{"formula": "Si-doped t-Hf0.75Zr0.25O2 (P42/nmc, 6.25% Si on cation sites)", "case": "fully relaxed Hf23Zr7Si2O64 supercell, one special quasi-random structure", "xc": "HSE06 hybrid DFT", "remark": "not checked against measurements; the tetragonal cell is distorted, and is tetragonal only on average; the cell is held, and may deform if free", "mean optical permittivity": 4.42}
{"formula": "Hf0.5Zr0.5O2 (tetragonal, P42/nmc) with 1.56% of the anions replaced by S", "case": "fully relaxed Hf16Zr16O63S supercell, one special quasi-random structure", "xc": "r2SCAN+rVV10", "remark": "not checked against measurements", "mean optical permittivity": 4.97}
{"formula": "(Al, W) co-doped monoclinic HfO2 (P21/c) with 6.25% Al and 3.12% W on the cation sites", "case": "fully relaxed Hf29Al2WO64 supercell, one special quasi-random structure", "xc": "DFT (PBEsol)", "remark": "not checked against measurements", "mean optical permittivity": 4.97}